* α-MoB2 (space group P6/mmm), N substituting for B, 1 in 16: r²SCAN (remark: doubtful) substitution energy 2.04 eV